First-principles data

BEEF-vdW run on marcasite-type cobalt diselenide finished: E_form = -0.23 eV atom⁻¹ [lab value: CoSe2 (Pa-3): formation enthalpy = -0.32 eV/atom (298.15 K, from cell measurements at 343 to 431 K, electrochemical cell)]
GGA-PBEsol run on CaCuBi (10-10) surface [No. 189], 12.4 Å film finished: density of states within about 0.2 eV of the Fermi energy = 0.104 states/eV per atom
HISS run on Ti6Ta2Mo [No. 147] finished: calculated bandgap = 0.00 eV
DFT-LDA run on NiCu2Al [No. 8] finished: density of states within about 0.4 eV of the Fermi energy = 0.503 states/eV per atom
BEEF-vdW run on SrMg2As2 (10-11) surface [No. 164], 10.1 Å film finished: γ_surf = 0.55 J/m^2
GGA-PBEsol run on Rb2SSe2 [No. 36] finished: S-wave velocity of the polycrystalline material = 1.463 km/s, Debye temperature (elastic) = 152.7 K
HSE run on Zr3Ti3SiAs2 (10-10) surface [No. 189], 12.0 Å film finished: calculated bandgap = 0.00 eV
GGA-PBEsol run on YMnFeGe2 (100) surface [No. 119], 3.9 Å film finished: γ_surf = 1.80 J/m^2
GGA-PBEsol run on Ir3Zn7 [No. 2], Ni_Zn center (site 4 of 4), 1 in 21 finished: density of states within about 0.4 eV of the Fermi energy = 0.347 states/eV per atom
r²SCAN run on Nb3Rh7 [No. 2], neutral Nb_Rh center (site 1 of 4), 30-atom cell finished: average nearest-neighbor outward relaxation at the defect site = 0.031 Å, max. displacement of host atoms = 0.109 Å
GGA-PBEsol run on Sc5Cu4Al [P4/mmm] finished: lowest zone-center optical phonon frequency (negative if imaginary) = 68.03 1/cm
GGA-PBEsol run on PdNiCu2 (11-20) surface [No. 166], 3.9 Å film finished: γ_surf = 2.06 J/m^2
GGA-PBEsol run on Ca4N2BrI [No. 166] finished: conduction-band effective mass = 0.54 m_0
r²SCAN+SOC run on YIr2GaSi [No. 129] finished: density of states within about 0.2 eV of the Fermi energy = 0.517 states/eV per atom
r²SCAN run on Pd2CoNiGe2 [No. 115] finished: volume = 13.5 Å³ per atom
r²SCAN run on La3Rh2CuIn3 (10-10) surface [No. 189], 6.5 Å film finished: WF = 2.65 eV